DFT results

Calculations on NaLaHf<sub>2</sub>O<sub>6</sub> [Fm-3m] with HSE06 yield a calculated minimum direct band gap of 4.627 eV.

Calculations on AuCu3-type ScIn<sub>3</sub> with r2SCAN+rVV10 yield an electronic DOS in a window of about ±0.2 eV centered on the Fermi energy of 0.463 states/eV per atom, a Hill shear modulus of 27.54 GPa, a Hill-averaged Young's modulus of 72.69 GPa, a second-order elastic constant C<sub>11</sub> of 108.4 GPa, a second-order elastic constant C<sub>12</sub> of 46.74 GPa and a second-order elastic constant C<sub>44</sub> of 25.53 GPa.